DFT results

Calculations on TiNi4Pt in F-43m, #216 with SevenNet-l3i5 (machine-learned potential) yield a longitudinal wave speed cL in a polycrystal of 5.595 km/s, a polycrystalline transverse sound velocity of 2.806 km/s and a Debye temperature from elastic constants of 408.6 K.

Calculations on InAl2NSb2 in Cm, #8 with SevenNet-0 (machine-learned potential) (remark: without LO-TO splitting) yield a highest-frequency Γ mode without LO–TO splitting of 618 1/cm.

With r²SCAN+rVV10, we obtain for VZnBr4 in C2/m, #12 (remark: not the ground state) a calculated band gap of 1.58 eV.

Calculations on InAlAsBi in Pmmn, #59 with HSE06 hybrid DFT (remark: doubtful: the cells may differ in a second way, such as a distortion that only some of them made, so their differences needn't come from the stated change) yield an electronic DOS in a window of about ±0.2 eV centered on the Fermi energy of 0.267 states/eV per atom.

With N12, we obtain for Hg4MgSeTe4 in R3m, #160 (remark: without LO-TO splitting) a highest-frequency Γ mode without LO–TO splitting of 239 1/cm.

Calculations on A15 V3Sn in Pm-3n (-1.5% uniaxial strain along [110], other dimensions held) with HSE06 hybrid DFT (remark: without LO-TO splitting) yield a highest-frequency Γ mode without LO–TO splitting of 276 1/cm.

With DFT-LDA, we obtain for CaCdBr2 in R-3m, #166 a directional harmonic mean hole mass ⟨1/mh*⟩⁻¹ of 0.616 m_e, an elastic stiffness constant C11 of 23.91 GPa, an elastic stiffness constant C12 of 5.86 GPa, an elastic stiffness constant C13 of 2.56 GPa and an elastic stiffness constant C33 of 19.58 GPa.

With r2SCAN meta-GGA, we obtain for MgCd2ZnSe4 in Pm, #6 (at a pressure of 1 GPa) a lowest ω_opt(Γ) (< 0 if imaginary) of 31.95 1/cm, an ε∞ (isotropic average) of 5.713 and an isotropically averaged refractive index n(λ → ∞) of 2.390.

With r2SCAN meta-GGA, we obtain for MgHg2ZnTe4 in I-42m, #121 a directional harmonic mean hole mass ⟨1/mh*⟩⁻¹ of 0.164 m_e and a largest normal-mode wavenumber at the simulation cell's Brillouin-zone center of 243.7 1/cm.

With r2SCAN meta-GGA, we obtain for ScInO2 in P6_3/mmc, #194 a crystal density of 5.694 g/cm3, a ⟨dNN⟩ of 2.296 Å, a unit cell dimension a of 3.171 Å, a cell length c of 12.84 Å and an average of the 3 shortest interatomic distances from the O site of 2.124 Å.

With OFR2, we obtain for CsRbSeF6 in P3m1, #156 an atomic volume of 17.3 Å3/atom.

Calculations on SbNTe in P2_1/c, #14 with DFT-LDA yield an atomic volume of 31.1 Å3/atom.

Calculations on CuAl3As2Se2 in P-4m2 with DFT (PBEsol) yield a lowest ω_opt(Γ) (< 0 if imaginary) of 55.88 1/cm.

Calculations on Mg2InN in P6_3/mmc, #194 with DFT-LDA yield an electronic DOS in a window of about ±0.2 eV centered on the Fermi energy of 0.274 states/eV per atom.

Calculations on LaCu2BiO2Se2 in P4mm, #99 ((100)-plane biaxial strain: +0.5%) with r2SCAN meta-GGA yield an atomic volume of 17.9 Å3/atom.

Calculations on LaNi2Ge2 in I4/mmm, #139 with HSE06 hybrid DFT yield an atomic volume of 17.3 Å3/atom.

Calculations on RbLiPdF6 in P312, #149 with HSE06 hybrid DFT (remark: doubtful) yield an electron band mass of 6.22 m_e.

With r2SCAN meta-GGA, we obtain for GdGa3O6 in R3 (-1.2% uniaxial strain along [0001]) a net spin moment of 0.70 μB per atom.

With DFT-LDA, we obtain for pyrite-type stannic oxide in Pa-3, #205 (shear strain of +2.25% between the [110] and [001] directions) an E_strained − E_unstrained of 2.037 meV per atom and a σ_shear of 2.636 GPa.

With DFT (PBEsol), we obtain for SrSc2ZrO6 in P-3m1, #164 an εs of 20.2.

Calculations on HfZr2TiO8 in I-42m, #121 (+2% biaxial strain parallel to (001), zero out-of-plane strain) with DFT-LDA yield a calculated Eg^dir of 3.407 eV.

With HSE06 hybrid DFT, we obtain for ordered MgS0.2Se0.8 in Immm, #71 a calculated band gap of 2.69 eV.

With HSE06 hybrid DFT, we obtain for Ca4GeS5 in I4, #79 a calculated band gap of 2.69 eV.

With PET-OMAD-S (machine-learned potential), we obtain for ordered Al0.4Ga0.6N in Imm2, #44 a Debye temperature from elastic constants of 680.7 K.